Q: What does r2SCAN meta-GGA give for a Si vacancy near the interface of nitrided SiO$_2$ on the polar faces of 4H-SiC (5.8 Å into the 4H-SiC from interface 1, the Si face, (0001), of 4H-SiC against nitrided SiO2, at a site bonded to 4 C) (remark: one site in one model; the same calculation in HSE06 missed its lab check)?
A: The effective correlation energy U (charge -2) is 0.77 eV and the effective correlation energy U (charge -3) is 0.35 eV.

Q: What does RPBE give for tetragonal MoSi$_2$(110)/β-Si$_3$N$_4$(0001) coincidence interface with Al substituting for Si (one solute atom per 0.53 nm², matched at 3:1 surface cells, rotated by 29.9°, Si3N4 strained by 3.1% and 2.8%) (remark: the same calculation in r2SCAN missed its lab check; an idealized interface, with no sites tried inside the Si3N4; the fracture surfaces are metastable; holds only for this coverage, as the guest rebuilds the face; includes a transfer of charge that parted faces wouldn't have)?
A: The Rice-Wang change in the work of separation per solute atom (negative if embrittling) (solute on the Si3N4 fracture surface) is -0.51 eV.

Task: estimate the r2SCAN molecular dynamics result for the recoil ejection of N from the surface of initially bare Mo(100), then modified (added N: 10.1 per nm²) (kick along the outward normal to the N atom, which has 5 N-Mo bonds to the surface and is outermost, 0.79 nm² cell at 0 K, one trajectory after a recoil of 7.976 eV).
Answer: force pulling the N back (at 93.42 fs) 0.20 eV/Å

Task: estimate the rev-vdW-DF2 result for atomic Cl adsorbed on Al/Ni-terminated NiAl(110) precovered with 3.2 CH3CH(CH2)CH3 per nm² (0.94 nm² cell) (remark: this method missed its lab check on clean surfaces).
Answer: adsorption energy (negative if bound) -3.53 eV and change in adsorption energy from the clean surface (positive if weaker) -0.21 eV

Task: estimate the B3LYP-D4/C-PCM result for TS2 of Si-N scission by H$_3$PO$_4$(aq) (silicon nitride modeled as the cluster Si(OH)$_3$-NHSiH$_3$) (no further explicit waters, etchant at 1 mol/L, associative path; at this point: Si-N breaks).
Answer: Si-N distance (bond to the leaving group) 2.792 Å and magnitude of the imaginary frequency 94 cm-1

Task: estimate the TASK result for a Ga vacancy near the interface of amorphous Al2O3 on amorphous InGaZnO4 (2.2 Å into the amorphous InGaZnO4 from interface 1) (remark: one site in one model; a metastable level in HSE06; the glass itself may hold the carrier; an unsure charge correction; the same calculation in HSE06 missed its lab check).
Answer: transition level above valence band of amorphous InGaZnO4 (-2/-3) 0.79 eV

Task: estimate the HSE06 hybrid DFT result for In replacing Si near the interface of an amorphous SiO$_2$ layer on amorphous InGaZnO$_4$ (2.1 Å into the amorphous SiO2 from interface 2, at a site bonded to 4 O) (remark: one site in one model; includes a wider rearrangement of the stack; involves a charge at which the stack's own anions bond to each other; not converged with the cell's size; this method missed its lab check).
Answer: effective correlation energy U (charge 0) -0.64 eV

Task: estimate the PBE0-D3(BJ)/SMD//B3LYP-D4 with no outer waters and a literature proton hydration energy result for the aqueous equilibrium [Hg(C2H8N2)(H2O)3]²⁺ ⇌ [Hg(C2H8N2)(OH)(H2O)]⁺ + H2O + H⁺ (ligand, in any protonation state: ethylenediamine) (remark: the same calculation in ωB97M-V/SMD missed its lab check; the method's mean absolute error on like measurements is 4.1 log units).
Answer: pKa at 25 °C 0.8

Q: What does PBEsol on HSE06 geometries give for the (Si$_{\mathrm{N}}$–Ti$_{\mathrm{Si}}$) defect complex in beta-silicon nitride (space group P6$_3$/m) (charge +3, spin 1, on the N site with 3 Si at a mean 1.74 Å, about Cs symmetry, nucleus: Si with 4 N at 1.72 to 1.80 Å, 3.67 Å from the atom with the most spin, mean of 2 alike) (remark: the isotropic part lacks core polarization)?
A: The isotropic ²⁹Si hyperfine coupling a is -4.20 MHz and the axial ²⁹Si hyperfine coupling b (A∥ = a + 2b) is -0.45 MHz.

Q: What does HSE06 (partly with r2SCAN force constants) + T-matrix and Boltzmann transport give for Zn$_{\mathrm{Si}}$ in 4H-silicon carbide (4H polytype, hexagonal (h) Si site, charge -1, 1 unpaired electron, no free-carrier scattering, 1e20 defects/cm³) (remark: the same calculation in r2SCAN missed its lab check on dopants that give free carriers; the defect's scattering is probably a little low; leaves out scattering by the defect's spin or reorientation; rough, as its electronic state depends on the k-points)?
A: The mean phonon-defect scattering rate from the force-constant change alone (2 THz) is 0.30 ns⁻¹, the mean phonon-defect scattering rate from the force-constant change alone (3 THz) is 1.6 ns⁻¹, the mean phonon-defect scattering rate from the force-constant change alone (4 THz) is 5.3 ns⁻¹, the mean phonon-defect scattering rate from the force-constant change alone (6 THz) is 44 ns⁻¹, the mean phonon-defect scattering rate from the force-constant change alone (8 THz) is 150 ns⁻¹ and the mean phonon-defect scattering rate from the force-constant change alone (12 THz) is 100 ns⁻¹.

Task: estimate the RPBE//r2SCAN+rVV10 result for the surface formed by adsorbing HCl on bare GaAs(110) at an areal density of 0.7 nm⁻² (1.35 nm² cell) (remark: r2SCAN+rVV10 missed its lab check on level shifts).
Answer: shift of the vacuum level from the unmodified surface (against the potential deep in the slab) 0.25 eV

Q: What does rev-vdW-DF2//r2SCAN+rVV10 give for the ligand transfer F* + Al(CH3)3 → CH3* + AlF(CH3)2, which hands CH3 to a top Al atom (originally bonded to 2 O and 2 F; already with 1 CH3 in place of as many F) on fluorinated α-Al$_2$O$_3$(0001), θ(F) = 10.2 nm⁻² (1.37 nm² cell) (remark: r2SCAN+rVV10 missed its lab check on barriers; a higher saddle may lie on the way; a lower path may exist; a more strongly bound state lies off this path; the ligand ends on another atom; the saddle may be that of another motion; the starting surface has a lower form)?
A: The overall barrier (largest rise from any state to a later one, desorption included) is 0.87 eV.

Q: What does r2SCAN meta-GGA give for an O atom (bonded to 1 In and 3 Zn at 1.92 to 2.14 Å) in indium zinc oxide (amorphous, 2 In per 1 Zn) (defect-free, quenched sample 6) (remark: such values missed their lab check; a learned potential made the glass)?
A: The quadrupole coupling C_Q of ¹⁷O is 4.08 MHz and the field-gradient asymmetry η is 0.85.

Task: estimate the r2SCAN+rVV10 with HSE06 band edges result for interstitial C in Bi3SbTe6 (space group R-3m) (an ordered alloy) (remark: a lower state may be missing; such peaks were too low in GaN; this method missed its lab check on levels).
Answer: emission peak if radiative (hole capture at charge -1) 0.29 eV

Task: estimate the PBEsol ΔSCF on r2SCAN+rVV10 geometries result for an Al atom (bonded to 3 Cl, and to O of the surface) of intact adsorbed AlCl3 on clean anatase TiO$_2$(101) (coverage 0.86 per nm²) (remark: not checked against measurements).
Answer: core-level Al 2p3/2 binding-energy shift (relative to Al bonded to 3 Cl in gaseous AlCl3) -2.50 eV

Q: What does r2SCAN on r2SCAN+rVV10 geometries give for intact adsorbed H2O on hydroxylated monoclinic HfO2(-111), with 2.3 terminal OH, 2.3 bridging OH and 2.3 H2O per nm² (coverage 0.76 per nm²)?
A: The shift of the vacuum level by the adsorbate (relative to the adsorbate-free surface) is -0.16 eV.